Li4MoO5 in C2/c by r2SCAN+U → formation energy -2.26 eV/atom